When AcAgSeS (R-3m) is calculated with r²SCAN+rVV10, the theoretical minimum direct band gap with spin-orbit coupling is 1.77 eV.